Computed values

When a Sn dopant on a Ta site in tetragonal TaRh (P4/nmm, #129) (1 in 16) is calculated with r²SCAN, the lattice constant a is 3.274 Å, the lattice constant c is 6.006 Å, the mean distance from the doped site to its 14 nearest neighbours is 2.996 Å and the change in volume per atom is 0.474 %.

We ran r²SCAN on a Sc dopant on a Pt site in hexagonal Pt₂Sn₃ (P6₃/mmc, #194) (25% Sc) and found that its lattice constant a is 4.355 Å, its lattice constant c is 13.85 Å, its mean distance from the doped site to its 8 nearest neighbours is 3.020 Å and its change in volume per atom is 5.296 %.

When tetragonal Ca₃Mg₄Sc (P4/mmm, #123) is calculated with PBEsol, the lattice constant a is 3.759 Å and the lattice constant c is 15.93 Å.

When a Si dopant on an As site in cubic Ag₃AsSe₄ (P-43m, #215) (1 in 4) is calculated with r²SCAN, the lattice constant a is 5.918 Å, the mean distance from the doped site to its 4 nearest neighbours is 2.292 Å and the change in volume per atom is -0.951 %.

When Ge substituting for Si (5-fold site) in Mg5Si3 (Fmmm) (1 in 12) is calculated with r²SCAN, the lattice constant a is 9.532 Å, the lattice constant b is 9.561 Å, the lattice constant c is 13.60 Å, the mean distance from the doped site to its nearest neighbour is 2.409 Å and the change in volume per atom is 0.247 %.

When a Hg dopant on a Ga site (5-fold site) in tetragonal La₂ZnGa₃Al₄ (P-4m2, #115) (1 in 12) is calculated with r²SCAN, the lattice constant a is 4.368 Å, the lattice constant c is 10.71 Å, the mean distance from the doped site to its 5 nearest neighbours is 2.656 Å and the change in volume per atom is 0.617 %.

When a Br dopant on a N site in pyrite-type PdN₂ (1 in 32) is calculated with r²SCAN, the lattice constant a is 5.107 Å and the mean distance from the doped site to its nearest neighbour is 1.844 Å.

When hexagonal In₃PAs₂ (P6₃mc, #186) is calculated with r²SCAN, the lattice constant a is 4.261 Å and the lattice constant c is 21.02 Å.

We ran r²SCAN on tetragonal LaMn₂BSi₂ (P4/mmm, #123) (remark: doubtful: the cells may be in different spin or electronic states, so their differences needn't come from the stated change) and found that its lattice constant a is 3.992 Å and its lattice constant c is 5.504 Å.

We ran r²SCAN on a Se dopant on a N site in hexagonal HfN (P6₃/mmc, #194) (1 in 24) and found that its lattice constant a is 3.169 Å, its lattice constant c is 5.498 Å, its mean distance from the doped site to its 6 nearest neighbours is 2.491 Å and its change in volume per atom is 2.906 %.

We ran r²SCAN on Pb substituting for In in AgInGeS4 (I-4) (1 in 5) and found that its lattice constant a is 5.943 Å, its lattice constant c is 10.01 Å, its mean distance from the doped site to its 4 nearest neighbours is 2.708 Å and its change in volume per atom is 1.705 %.

When BaScAgS2Se (Cmcm) is calculated with HSE06, the lattice constant a is 4.040 Å, the lattice constant b is 13.87 Å, the lattice constant c is 10.27 Å, the density is 5.000 g/cm³, the mean distance to the nearest neighbour is 2.640 Å and the shortest distance between two atoms is 2.463 Å.

When tetragonal CaAu₅Ga (I-4m2, #119) is calculated with r²SCAN, the lattice constant a is 7.133 Å, the lattice constant c is 5.272 Å, the density is 13.55 g/cm³, the mean distance to the nearest neighbour is 2.793 Å and the mean distance from Ga to its 10 nearest neighbours is 2.844 Å.

When Ce substituting for Gd in hexagonal Gd2O3 (P-3m1) (1 in 12) is calculated with PBEsol, the lattice constant a is 3.713 Å, the lattice constant c is 5.846 Å, the mean distance from the doped site to its 7 nearest neighbours is 2.420 Å and the change in volume per atom is 0.779 %.

When monoclinic Zr₂Ta₂WC₅ (Cm, #8) is calculated with r²SCAN, the lattice constant a is 5.548 Å, the lattice constant b is 3.204 Å and the lattice constant c is 13.21 Å.

We ran r²SCAN on an Ag dopant on a Ni site in tetragonal ZrIr₂Ni (P4/mmm, #123) (1 in 8) and found that its lattice constant a is 3.952 Å, its lattice constant c is 3.815 Å, its mean distance from the doped site to its 12 nearest neighbours is 2.810 Å and its change in volume per atom is 1.237 %.